When the reaction CoCp(CO)2 → Co(C5H5)(CO)* + CO (CoCp(CO)2 = dicarbonyl(cyclopentadienyl)cobalt) at a full inhibitor layer of (dimethylamino)trimethylsilane (bound by SiMe3(NMe2) + H* → SiC3H9* + C2H7N; 2.8 per nm²), less one molecule per cell, on amorphous SiO$_{2}$ with 4.1 OH/nm² (A = 1.45 nm², P = 10 Pa) is calculated with transition-state theory on HSE06-D3(BJ)//r2SCAN+rVV10 (remark: not checked against measurements; its electronic state is in doubt; no saddle was found; one patch of a glass that a learned potential made; the products lie above the transition state; the slab has a lower form; with estimated vibrations), the log10 of the reaction probability per collision (250 °C) is -16.1. We ran r2SCAN+rVV10 on (cyclopentadienyl)trimethoxohafnium adsorbed on a full inhibitor layer of acetylacetone (enol) (bound by Hacac + OH* → C5H7O2* + H2O; 3.3 per nm²) on amorphous HfO$_{2}$ with 6.7 OH/nm² (supercell area of 1.19 nm²) (remark: not checked against measurements; one patch of a glass that a learned potential made) and found that its molecular adsorption energy (negative if bound) is -0.73 eV. We ran rev-vdW-DF2//r2SCAN+rVV10 on the reaction Mo(cht)(CO)3 → C10H7MoO3* + H* (by C-H scission, on the surface's metal atoms; Mo(cht)(CO)3 = tricarbonyl(cycloheptatriene)molybdenum) at a full inhibitor layer of trimethoxy(propyl)silane (bound by Si(nPr)(OMe)3 → SiC5H13O2* + CH3O*; 1.7 per nm²) on bare TiN(100) (1.78 nm² cell) (remark: not checked against measurements; an unconfirmed saddle) and found that its transition-state energy (relative to the separated reactants) is 1.31 eV, its activation barrier (from the adsorbed state) is 1.92 eV and its shift of the transition-state energy by the inhibitor (inhibited less uninhibited surface, each at its best site) is 1.47 eV. When the reaction Ru(EtCp)2 → C14H17Ru* + H* (by C-H scission; Ru(EtCp)2 = bis(ethylcyclopentadienyl)ruthenium) at a full inhibitor layer of (dimethylamino)dimethyl(3,3,3-trifluoropropyl)silane (bound by SiMe2(C2H4CF3)(NMe2) → SiC7H15NF3* + ½ H2; 1.9 per nm²), less one molecule per cell, on clean Ru(0001) (A = 1.57 nm², P = 10 Pa) is calculated with transition-state theory on r2SCAN+rVV10 (remark: not checked against measurements; an unconfirmed saddle; with estimated vibrations), the Arrhenius activation energy of the reaction from the adsorbed state (250 °C) is 0.62 eV, the log10 of the prefactor of the reaction from the adsorbed state in s⁻¹ (250 °C) is 13.1, the log10 of the rate constant of the reaction from the adsorbed state in s⁻¹ (250 °C) is 7.2, the log10 of the reverse rate constant in s⁻¹ (250 °C) is 8.9 and the log10 of the reaction probability per collision (250 °C) is 0.0. We ran optB88-vdW//r2SCAN+rVV10 on the reaction HfCl4 → HfCl3* + Cl* at a full inhibitor layer of thiophene (bound by thiophene → C4H3S* + ½ H2; 4.7 per nm²) on bare Cu(111) (1.48 nm² cell) (remark: not checked against measurements; the inhibitors move aside, over an unknown barrier) and found that its transition-state energy (relative to the separated reactants) is 0.74 eV, its activation barrier (from the adsorbed state) is 1.25 eV, its shift of the transition-state energy by the inhibitor (inhibited less uninhibited surface, each at its best site) is 1.45 eV and its reaction energy (from the separated reactants to the adsorbed products) is 0.78 eV.